Formula, Space group, Method, Heat of formation [eV/atom]
In3O4, Fd-3m, r²SCAN, -1.65
Au3Ag3Sn2, Pmm2, PBEsol, -0.08